DFT-r2SCAN gives Pt$_2$Ni$_5$Co$_2$ (space group C2/m) a bare plasma frequency ω$_{pl}$ of 5.37 eV, an rms electron group velocity at E$_F$ of 3.69 ×10⁵ m/s, a ρ$_0$ × λ of 8.82 ×10⁻¹⁶ Ω m², a minimum unscreened plasma frequency of 5.16 eV, an ω$_p$,max of 5.74 eV and a product of bulk resistivity and mean free path (ρ$_{0λ}$) along the optimal axis of 7.69 ×10⁻¹⁶ Ω m².
DFT-r2SCAN predicts that BiIn$_2$Pt$_3$ (space group Cmcm) has a Pt 5d contribution to N(E$_F$) in states per eV per Pt atom of 0.23, an In 5s contribution to N(E$_F$) in states per eV per In atom of 0.082, an In 5p contribution to N(E$_F$) in states per eV per In atom of 0.37, a Bi 6s contribution to N(E$_F$) in states per eV per Bi atom of 0.055 and a Bi 6p contribution to N(E$_F$) in states per eV per Bi atom of 0.46.
DFT-r2SCAN predicts that Ga$_4$Pd$_3$NiSr$_2$ (space group P-4m2) has a bare conduction-electron plasma energy E$_p$ of 4.89 eV, a lowest principal unscreened plasma frequency of 3.52 eV, a lowest bulk plasmon energy of 12.09 eV, a Q$_{LSP}$ (−ε′/ε″) at 633 nm of 0.92, a total solar absorptance of an opaque surface of 29 % and a visible light transmission (VLT) through a 10 nm film of 36 %.
r²SCAN + spin-orbit coupling predicts that Bi$_2$YTl$_3$S$_6$ (space group C2/m) has a spin splitting of the valence band of 0.00 meV, a linear spin-splitting coefficient for holes of 0.00 eV Å, a conduction-electron spin splitting of 0.00 meV and a linear spin-splitting coefficient of the conduction band of 0.00 eV Å.
DFT-r2SCAN gives ordered Ba$_{0.5}$Ca$_{0.5}$SeO$_4$ (space group R-3) a volume of 15 Å^3/atom.
DFT-r2SCAN predicts that Sr2MnN3 (space group Cmce) has an AFM ordering temperature (T$_N$) of 65 K, a T$_{MFA}$ of 164 K, a Weiss temperature of -156 K, a spin-wave bandwidth of 50 meV and a maximum spin-wave velocity of 22 km/s.
r²SCAN+rVV10 predicts that BiBa$_4$Br$_3$ (space group Cmmm) has a barium 5p occupation number per atom of 5.9, an occupied Ba 5p band centre relative to E$_F$ of -15.06 eV, a bismuth 6s occupation number per atom of 1.8, an occupied Bi 6s band centre relative to E$_F$ of -10.57 eV, a bismuth 6p occupation number per atom of 4.9 and an occupied Bi 6p band centre relative to E$_F$ of -2.13 eV.
r²SCAN+rVV10 gives NbBr$_2$Cl$_2$ (space group Immm) an average Bader volume of Nb of 12.6 Å³, an average Bader volume of Br of 31.4 Å³ and an average Bader volume of Cl of 28.9 Å³.